DFT results

clean Si(111)-2×2 with adatoms, reaction Si3H8(g) → Si3H7* + H* (dissociative adsorption; Si3H7 goes to the Si rest atom and H to the Si adatom) at an adatom and the nearest rest atom (bare Si and bare Si), 1.54 nm² cell by transition-state theory on RPBE//r2SCAN+rVV10 (remark: r2SCAN+rVV10 missed its lab check on barriers; a lower path may exist) → log10 of the reaction rate per free site in s⁻¹ from the gas at 1 Torr and 400 °C -7.2, log10 of the reaction rate per free site in s⁻¹ from the gas at 1 Torr and 600 °C -5.4, log10 of the reaction rate per free site in s⁻¹ from the gas at 1 Torr and 800 °C -4.2, log10 of the reaction rate per free site in s⁻¹ from the gas at 1 Torr and 1000 °C -3.3